Relaxed structures from a DFT study of perovskite SrZrO3 with 1 Zn for Sr in 8 formula units; stress-free

They can include metastable forms, forms that only their symmetry keeps from distorting, and reference structures, such as a clean host or a free molecule. Many lattices were held, and may come from another functional. Learned potentials proposed many of the starting structures, and made any amorphous part.

A crystal, started in the perovskite structure (Sr7ZnZr8O24), relaxed in PBEsol with the lattice free:
{"group": "Pm", "cell": {"a": 8.133, "b": 8.152, "c": 8.167, "beta": 91.16}, "sites": [["O", "1a", 0.2147, 0, 0.7025], ["O", "1a", 0.2817, 0, 0.2876], ["O", "1a", 0.7096, 0, 0.2221], ["O", "1a", 0.8412, 0, 0.7981], ["O", "1b", 0.2068, 0.5, 0.2079], ["O", "1b", 0.2875, 0.5, 0.8087], ["O", "1b", 0.7068, 0.5, 0.7231], ["O", "1b", 0.7579, 0.5, 0.3004], ["O", "2c", 0.004, 0.3002, 0.7159], ["O", "2c", 0.1945, 0.1892, 0.9942], ["O", "2c", 0.288, 0.2919, 0.4989], ["O", "2c", 0.4921, 0.2792, 0.2107], ["O", "2c", 0.5032, 0.201, 0.7882], ["O", "2c", 0.7142, 0.2071, 0.5068], ["O", "2c", 0.7769, 0.3014, 0.0032], ["O", "2c", 0.9963, 0.2323, 0.306], ["Sr", "1a", 0.4779, 0, 0.019], ["Sr", "1a", 0.4894, 0, 0.5091], ["Sr", "1a", 0.9802, 0, 0.5013], ["Sr", "1b", 0.0095, 0.5, 0.9721], ["Sr", "1b", 0.01, 0.5, 0.4801], ["Sr", "1b", 0.5153, 0.5, 0.4766], ["Sr", "1b", 0.529, 0.5, 0.9976], ["Zn", "1a", 0.0545, 0, 0.9157], ["Zr", "2c", 0.2407, 0.2473, 0.2436], ["Zr", "2c", 0.2558, 0.2555, 0.7425], ["Zr", "2c", 0.7511, 0.2468, 0.2463], ["Zr", "2c", 0.7556, 0.2492, 0.7531]]}

A crystal, started in the perovskite structure (Sr7ZnZr8O24), relaxed in r2SCAN+rVV10 with the lattice free:
{"group": "Pm", "cell": {"a": 8.152, "b": 8.175, "c": 8.181, "beta": 91.03}, "sites": [["O", "1a", 0.214, 0, 0.7041], ["O", "1a", 0.2794, 0, 0.2884], ["O", "1a", 0.713, 0, 0.2214], ["O", "1a", 0.8399, 0, 0.7992], ["O", "1b", 0.2106, 0.5, 0.2071], ["O", "1b", 0.287, 0.5, 0.8073], ["O", "1b", 0.7074, 0.5, 0.7229], ["O", "1b", 0.7572, 0.5, 0.2988], ["O", "2c", 0.0038, 0.2992, 0.7156], ["O", "2c", 0.1936, 0.1894, 0.9943], ["O", "2c", 0.2877, 0.2911, 0.499], ["O", "2c", 0.4924, 0.2766, 0.2103], ["O", "2c", 0.503, 0.2017, 0.7877], ["O", "2c", 0.7148, 0.2075, 0.5065], ["O", "2c", 0.777, 0.3006, 0.0029], ["O", "2c", 0.9966, 0.2338, 0.3047], ["Sr", "1a", 0.4801, 0, 0.0185], ["Sr", "1a", 0.4892, 0, 0.5088], ["Sr", "1a", 0.9815, 0, 0.5003], ["Sr", "1b", 0.0091, 0.5, 0.4811], ["Sr", "1b", 0.0093, 0.5, 0.9739], ["Sr", "1b", 0.5146, 0.5, 0.478], ["Sr", "1b", 0.5276, 0.5, 0.9982], ["Zn", "1a", 0.0524, 0, 0.9189], ["Zr", "2c", 0.241, 0.2472, 0.2436], ["Zr", "2c", 0.2553, 0.255, 0.7428], ["Zr", "2c", 0.7513, 0.2468, 0.2463], ["Zr", "2c", 0.7557, 0.2491, 0.7532]]}

A crystal, started in the perovskite structure (Sr7ZnZr8O24), relaxed in LDA with the lattice free:
{"group": "Pm", "cell": {"a": 8.066, "b": 8.085, "c": 8.097, "beta": 91.18}, "sites": [["O", "1a", 0.2143, 0, 0.7018], ["O", "1a", 0.2839, 0, 0.2871], ["O", "1a", 0.7075, 0, 0.2211], ["O", "1a", 0.8429, 0, 0.7983], ["O", "1b", 0.2044, 0.5, 0.2078], ["O", "1b", 0.2877, 0.5, 0.8105], ["O", "1b", 0.7052, 0.5, 0.7225], ["O", "1b", 0.7592, 0.5, 0.3016], ["O", "2c", 0.004, 0.301, 0.7147], ["O", "2c", 0.193, 0.1884, 0.9938], ["O", "2c", 0.2894, 0.2927, 0.4986], ["O", "2c", 0.4922, 0.2812, 0.2095], ["O", "2c", 0.5033, 0.1996, 0.7895], ["O", "2c", 0.7129, 0.2061, 0.5064], ["O", "2c", 0.7781, 0.3029, 0.0031], ["O", "2c", 0.9966, 0.2312, 0.3084], ["Sr", "1a", 0.4765, 0, 0.0201], ["Sr", "1a", 0.4882, 0, 0.5106], ["Sr", "1a", 0.9791, 0, 0.5025], ["Sr", "1b", 0.01, 0.5, 0.9708], ["Sr", "1b", 0.0116, 0.5, 0.4793], ["Sr", "1b", 0.5159, 0.5, 0.4754], ["Sr", "1b", 0.5302, 0.5, 0.9967], ["Zn", "1a", 0.0549, 0, 0.9154], ["Zr", "2c", 0.2406, 0.2475, 0.2434], ["Zr", "2c", 0.256, 0.2556, 0.7426], ["Zr", "2c", 0.7512, 0.2468, 0.2465], ["Zr", "2c", 0.7555, 0.2489, 0.7531]]}
